Calculated properties

compound, system, functional, remark, segregation energy from the film's middle (negative if favorable) [eV per Mg]
unsupported 6-cation-layer (001) slab cleaved from ferroelectric o-HfO2 (Pca21), "polar axis c, 1×2 cell, with 2 × (OH⁻ added on the positive face and H⁺ added on the negative face), doped with 1 Mg for Hf and 1 O vacancy per 52 Å² cell, dopants in the outermost cation layer at the polarization's negative face", PBEsol on r2SCAN+rVV10 geometries, the same calculation in r2SCAN+rVV10 missed its lab check; the doped film is only metastable with the dopants in the middle, -0.979
"a free-standing (10-10) film of 8 cation layers cut from α (corundum, R-3c) Al2O3", "indexed on a 4.8 × 4.8 × 13.0 Å cell, 2×1 cell, bare, doped with 2 Mg for Al and 1 O vacancy per 123 Å² cell, dopants in the second cation layer", r2SCAN on r2SCAN+rVV10 geometries, the same calculation in r2SCAN+rVV10 missed its lab check; includes a move of the O vacancy to the surface, -0.351